First-principles data

monolayer WTeSe stacked on monolayer GaS; HSE06 with r2SCAN's spin-orbit shift; calculated bandgap of GaS 3.297 eV; calculated bandgap of WTeSe 1.493 eV
crystalline HfMoC2 on amorphous HfO2 with 2 O/nm² between them; r²SCAN (remark: a learned potential made the glass; this method failed its lab check); gate electrode EWF 3.776 eV
Si(001)–WSi2 interface, with As segregated at the interface; r²SCAN; interfacial energy σ 1.63 J/m^2
InGaAs2(112) [P-4m2] [zincblende (110)]/AgInS2(110) [I-42d], coincidence cell 2; r2SCAN+rVV10; W_sep 1.27 J/m^2; shortest interatomic distance across the interface 2.32 Å; interface dipole -0.38 eV
CaF2(111) [Fm-3m]/NdSF(001) [P4/nmm] heterojunction; r2SCAN+rVV10 with HSE06 band edges (remark: 4f levels left out); valence band lineup (CaF2 measured from NdSF) -4.12 eV; conduction band lineup (CaF2 measured from NdSF) 3.32 eV
PtCoO2(0001) [R-3m]/Pd3P2S8(0001) [P-3m1]; r2SCAN+rVV10 (remark: this method failed a lab check: work of separation); W_sep 2.64 J/m^2
interface of Ga0.5Al0.5Sb with InSb0.125As0.875 on a (001) Al0.3125Ga0.6875Sb substrate; HSE06+SOC; conduction band lineup (InSb0.125As0.875 measured from Ga0.5Al0.5Sb) -1.275 eV; valence band lineup (Ga0.5Al0.5Sb measured from InSb0.125As0.875) 0.220 eV; calculated bandgap of Ga0.5Al0.5Sb 1.188 eV; calculated bandgap of InSb0.125As0.875 0.133 eV
Si2N2O(110) (sinoite structure)/Au(001) interface; r2SCAN+rVV10 (remark: this method failed its lab check); W_sep 1.31 J/m^2; W_adh (upper limit 2 × metal surface energy) 1.31 J/m^2; θ_c 94 °
AuZn(110) [Pm-3m]/YNiBi(110) [F-43m]; r2SCAN+rVV10; shortest interatomic distance across the interface 2.49 Å; interface dipole 1.37 eV
Al2O3(0001) [R-3c]/IrF3(0001) [R-3c]; r2SCAN+rVV10; W_sep 2.67 J/m^2; shortest interatomic distance across the interface 1.84 Å; interface dipole -0.96 eV
Y2Au on diamond(001); r²SCAN; interfacial energy σ 2.80 J/m^2
AuSn(0001) [P63/mmc]/SiGe(110) [F-43m]; r2SCAN+rVV10 (remark: this method failed a lab check: work of separation); W_sep 1.60 J/m^2
Fm-3m NaBr(110) on Cmc21 BaZnF4(010); r2SCAN+rVV10 with HSE06 band edges; valence band lineup (NaBr measured from BaZnF4) 2.85 eV; conduction band lineup (NaBr measured from BaZnF4) 1.02 eV
InAs0.1875Sb0.8125/In0.8125Ga0.1875Sb on InSb(001); HSE06+SOC (remark: a layer has next to no gap); conduction band lineup (In0.8125Ga0.1875Sb measured from InAs0.1875Sb0.8125) 0.161 eV; valence band lineup (InAs0.1875Sb0.8125 measured from In0.8125Ga0.1875Sb) -0.066 eV; calculated bandgap of InAs0.1875Sb0.8125 -0.130 eV; calculated bandgap of In0.8125Ga0.1875Sb -0.034 eV
H as an interstitial at the interface of Ti3SiC2(0001) on 4H-SiC(0001), 3.05×10¹⁴ per cm²; HSE06 (remark: a nearly equal site gives another shift; the reference site may not be converged; an idealized interface; the same calculation in r2SCAN failed its lab check on Si and Ge); interfacial segregation energy relative to bulk Ti3SiC2 -0.08 eV
crystalline NbZrN2/HfO2 gate stack; r²SCAN (remark: a learned potential made the glass; this method failed its lab check); gate electrode EWF 3.405 eV
Nb solute in Rh at 650 K; r²SCAN; grain boundary segregation free energy -0.211 eV; E_seg,min -0.207 eV; excess volume per solute atom 3.485 Å^3
TiCu2Al on Ge(110); r2SCAN with HSE06 band edges (remark: this method failed its lab check); E_c − E_F at the interface 0.14 eV; E_F − E_v at the interface 0.51 eV
BP(110) (zinc blende structure)/Cd(0001) interface; r2SCAN+rVV10 (remark: this method failed its lab check); W_sep 0.94 J/m^2; W_adh (upper limit 2 × metal surface energy) 0.92 J/m^2; θ_c 0 °
ZnSiAs2(110) [I-42d]/Ga2AsP(112) [P-4m2] [zincblende (110)], coincidence cell 2; r2SCAN+rVV10; W_sep 1.81 J/m^2; shortest interatomic distance across the interface 2.30 Å; interface dipole 0.03 eV
bilayer NiC4N2H8O4; r2SCAN+rVV10; work of separation W_sep 0.56 J/m^2; shear stiffness K_s 20.4 GPa/nm; interlayer gap between outermost atomic planes 1.238 Å
Ta4AlC3(0001) [P63/mmc]/HfO2(111) [Fm-3m]; r2SCAN+rVV10; shortest interatomic distance across the interface 2.16 Å; interface dipole 1.48 eV
MnGa(110) [P4/mmm]/CaMg2Sb2(0001) [P-3m1]; r2SCAN+rVV10 (remark: this method failed a lab check: work of separation); W_sep 1.14 J/m^2
MoO3(100) [Pnma]/Sm2O2Te(102) [I4/mmm]; r2SCAN+rVV10; W_sep 0.84 J/m^2; shortest interatomic distance across the interface 2.29 Å; interface dipole 3.53 eV
Pmmn TaNi3(010) on R3m InSe(0001); r2SCAN+rVV10; shortest interatomic distance across the interface 2.30 Å; interface dipole -0.10 eV
Fm-3m PbS(100) on P63/mmc CuAlO2(10-10); r2SCAN+rVV10 with HSE06 band edges; valence band lineup (PbS measured from CuAlO2) 2.03 eV
largely disordered Au3Cr/ZrO2 gate stack, with 2 O/nm² at the interface; r2SCAN with HSE06 band edges (remark: a learned potential made the glass; doubtful); E_F − E_v at the interface 2.934 eV
BeIr/ZrO2 gate stack; r2SCAN with HSE06 band edges (remark: a learned potential made the glass; doubtful); E_F − E_v at the interface 3.639 eV
HfC(110) (rock salt structure)/Ag(111) interface; r2SCAN+rVV10; interface distance d_int 2.29 Å
monolayer GaTe on VS2; r2SCAN+rVV10 with HSE06 band edges (remark: this method failed a lab check: a barrier's change between two contacts, against spectra); E_c − E_F at the interface 1.605 eV; E_F − E_v at the interface 0.517 eV
PbTiO3(100) [P4mm]/AlInP2(100) [P-4m2] [zincblende (110)]; r2SCAN+rVV10; W_sep 1.06 J/m^2; shortest interatomic distance across the interface 1.84 Å; interface dipole -1.13 eV
RuO2(101) [P42/mnm]/SrZnF4(101) [I41/a] interface; r2SCAN+rVV10 with HSE06 band edges (remark: this method failed a lab check: a barrier's change between two metals on one substrate); E_c − E_F at the interface 2.86 eV; E_F − E_v at the interface 4.80 eV